crystal; system; method; remark; E_TS − E(DB⁰) − E(H₂, gas) [eV]
N dangling bond (backed by two Si) near the interface of Si3N4 on GaN(1-100); 3.4 Å into the amorphous Si3N4 from interface 2, total charge 0, reaction: N• + H2 → N-H + H; HISS; "one path at one site in one model; the released atom ends up bonded, not free; more than one step, with one saddle converged; not checked against measurements"; 0.66